Calculated properties

| compound | space group | case | method | remark | WF [eV] |
|---|---|---|---|---|---|
| (11-20)-oriented AlPt2Y surface | R-3m, no. 166 | 6.5 Å film | optB88-vdW | - | 3.94 |
| Ti3Mo2 | R-3m | (0001) surface, 18.3 Å film | DFT (PBEsol) | - | 3.74 |
| Sb2SeTe2 | - | neutral vacancy on the Sb sublattice (next to 2 Se and 4 Te) in a sheet, 20-atom cell | mTASK | doubtful | 4.83 |
| (001)-oriented CrCa3N3 surface | Cmcm, no. 63 | 10.0 Å film | DFT-LDA | - | 2.34 |
| (10-10)-oriented NiHfGe surface | P63mc, no. 186 | 10.6 Å film | r2SCAN meta-GGA | - | 4.92 |
| CaAu2In2 | - | (100) film, about 9 Å thick (on the ordered crystal's own axes), with Si for the outermost In | HSE06 hybrid DFT | - | 3.65 |
| BaPbI | R-3m | sheet, 2 layers | HSE03 | doubtful | 4.58 |
| CrTa3 | - | (110)-oriented film, about 9 Å thick, with Mn for the outermost Cr | r2SCAN meta-GGA | - | 4.65 |
| (0001)-oriented Rh2Ir7 surface | P-31m, no. 162 | 13.2 Å film | BEEF-vdW | - | 5.71 |
| Zr2Pt2GaSb | I-42d | (110) surface, 8.8 Å film | revTPSS | - | 3.87 |
| Nb2Ta5 | - | (101)-oriented film, about 10 Å thick ({710} on the underlying cubic axes) | DFT (PBEsol) | - | 3.83 |
| AuHgS | C2/m | (001) surface, 12.9 Å film | HSE06 hybrid DFT | doubtful | 4.86 |